Calculations on antimony on the nitrogen site in AlN (aluminum nitride) (charge -1, spin 1/2, about Cs symmetry, nucleus: Sb with 4 Al at 2.36 to 2.41 Å, part of the defect, 2.41 Å from the atom with the most spin) with r2SCAN on HSE06 geometries (remark: the sign means little, as η is near 1) yield a C_Q(¹²¹Sb) of -63.5 MHz.
With DD-PBE0 on HSE06 geometries, we obtain for Sb on Hf's site in HfSiO4 (I41/amd) (charge -2, spin 1/2, about D2d symmetry, nucleus: Sb with 4 O at 2.25 Å, part of the defect and with the most spin) (remark: this charge is never the stable one) a C_Q(¹²¹Sb) of 1085 MHz and an atomic spin population (Voronoi partitioning) of 0.480 electrons.
With HSE, we obtain for substitutional sulfur complexed with substitutional antimony in Si (silicon) (charge 0, spin 1/2, about C3v symmetry, nucleus: Sb with 3 Si at 2.54 Å, part of the defect, 3.87 Å from the atom with the most spin) (remark: the cell is far too small for this state) a C_Q(¹²¹Sb) of 244 MHz, a η_EFG of 0.00, an atomic spin population (Voronoi partitioning) of 0.007 electrons, a spin-up minus spin-down s occupation in the atom's PAW sphere of 0.006 electrons, a p-orbital spin population in the atom's PAW sphere of -0.001 electrons and a d contribution to the site's PAW-sphere spin magnetisation of 0.001 electrons.